First-principles data

r2SCAN gives interstitial P in Y2HfN3 in Immm a M_tot(host cell + one P atom) − M_tot(host cell) of 0.00 Bohr magnetons.
r2SCAN gives P at an interstitial site (P_i) in Ni7B3 in P63mc, hexagonal a M_tot(host cell + one P atom) − M_tot(host cell) of 0.00 Bohr magnetons.
r2SCAN gives interstitial P in Zr4CuN2 in Cmcm a M_tot(host cell + one P atom) − M_tot(host cell) of 0.00 Bohr magnetons.
r2SCAN gives P at an interstitial site (P_i) in Mo5B3 in I4/mcm, tetragonal a M_tot(host cell + one P atom) − M_tot(host cell) of 0.00 Bohr magnetons.
r2SCAN gives P at an interstitial site (P_i) in AlNb3C in Cmcm, orthorhombic a M_tot(host cell + one P atom) − M_tot(host cell) of 0.00 Bohr magnetons.
r2SCAN predicts that interstitial P in Sc2AsS in R-3m has a M_tot(host cell + one P atom) − M_tot(host cell) of 0.00 Bohr magnetons.
r2SCAN gives P at an interstitial site (P_i) in beta-Nb2C a M_tot(host cell + one P atom) − M_tot(host cell) of 0.00 Bohr magnetons.
r2SCAN predicts that P at an interstitial site (P_i) in Hf3C2O in C2/m, monoclinic has a M_tot(host cell + one P atom) − M_tot(host cell) of 0.00 Bohr magnetons.
r2SCAN gives interstitial P in La3Ni2Cu3 in Cmcm a M_tot(host cell + one P atom) − M_tot(host cell) of 0.00 Bohr magnetons.
r2SCAN gives P at an interstitial site (P_i) in RuZr3O in Cmcm, orthorhombic a M_tot(host cell + one P atom) − M_tot(host cell) of 0.00 Bohr magnetons.
r2SCAN gives P at an interstitial site (P_i) in Hf3BN2 in Immm, orthorhombic a M_tot(host cell + one P atom) − M_tot(host cell) of 0.00 Bohr magnetons.
r2SCAN predicts that P at an interstitial site (P_i) in GaHf3C in Cmcm, orthorhombic has a M_tot(host cell + one P atom) − M_tot(host cell) of 0.00 Bohr magnetons.